Calculated properties

At the AM05 level, LuNbO4 (P-4m2) shows a calculated direct gap E$_{g}$,dir of 1.967 eV.
At the MACE-MPA-0+D3(BJ) (machine-learned potential) level, Sn$_{3}$GeO$_{8}$ (#8) shows an E$_{f}$ of -1.73 eV atom⁻¹.
At the LDA level, Tl$_{2}$TeCl$_{6}$ (#225) (uniaxial [001] strain of -2%) shows an effective mass of electrons of 0.42 m₀.
At the MACE-MPA-0 (machine-learned potential) level, SnZn$_{3}$O$_{4}$ (#123) shows a min. optical phonon freq. at Γ (imag. as negative) of -271.0 cm-1.
According to PBEsol, Sr$_{2}$TiNbO$_{6}$ (#123) (uniaxial [001] strain of -0.8%) has a DOS near E$_{F}$ (about ±0.2 eV) of 0.192 states/eV per atom, an energy relative to the unstrained structure of 0.817 meV atom⁻¹ and a uniaxial normal stress (compression negative) of -2.693 GPa.
At the PBE level, η-Cu$_{2}$In shows an E$_{f}$ of 0.08 eV atom⁻¹. When it is measured, the formation enthalpy is -24 kJ/mol (η).
At the PBEsol level, CrTiN$_{2}$ (#123) shows a DOS near E$_{F}$ (about ±0.2 eV) of 0.394 states/eV per atom, an average Fermi velocity of 4.922 10⁵ m/s, a near-E$_{F}$ spin polarization of 3.06 % and a largest local magnetic moment (spin contribution) of 2.288 Bohr magnetons.
According to r²SCAN+D3(BJ)-ATM, TiVO$_{4}$ (#31) (remark: doubtful: it includes the strain energy of another functional's geometry) has an E$_{f}$ of -2.95 eV atom⁻¹.
At the PET-OMat-S (machine-learned potential) level, Hg$_{3}$BN$_{3}$ (#123) shows an E$_{f}$ of 0.72 eV atom⁻¹.
At the PBE level, Al$_{6}$S$_{7}$ (#11) (remark: doubtful: the gap is so narrow that the bands may be crossed or inverted) shows a calculated bandgap of 0.12 eV.
At the PET-OMat-S (machine-learned potential) level, In$_{2}$AlN$_{3}$ (#156) shows a C44 of 55.24 GPa, a Poisson's ratio (Hill) of 0.292, a theoretical Vickers hardness (H$_{v}$, empirical model) of 9.939 GPa, a polycrystalline longitudinal sound velocity of 6.203 km/s, a speed of sound (shear waves, polycrystal) of 3.363 km/s and a θ$_{D}$ from the mean sound velocity of 461.4 K.
According to mBJ, GaCdInO$_{4}$ (#160) (pressure: 7.5 GPa) has a calculated direct gap E$_{g}$,dir of 2.675 eV.
According to revPBE, cubic double perovskite barium zinc tungstate has a calculated bandgap of 3.10 eV.
At the PBEsol level, Mn$_{2}$HgSeTe$_{2}$ (#156) (using the Zn$_{2}$HgSeTe$_{2}$ cell parameters) shows an average nearest-neighbor distance ⟨d$_{NN}$⟩ of 2.596 Å and a ⟨d⟩ from the Mn site to its 4 NNs of 2.610 Å.
At the optB86b-vdW level, Ge$_{2}$Si$_{2}$C (#160) shows a DOS near E$_{F}$ (about ±0.2 eV) of 0.144 states/eV per atom.
At the PBEsol level, GaAlPSb (P3m1) (+1% biaxial strain in the (0001) plane) shows a (0001) out-of-plane strain of -0.420 %.